Q: What does DFT (r2SCAN) give for Rb<sub>3</sub>K<sub>4</sub>Mg<sub>8</sub>Ga<sub>8</sub>(NO)F<sub>48</sub>·H<sub>2</sub>O in P1?
A: The ΔE<sub>f</sub> is -3.1 eV atom⁻¹.

Task: estimate the r²SCAN+rVV10 result for Bi2PtO6 in P42/mnm.
Answer: ΔE<sub>f</sub> -0.9 eV atom⁻¹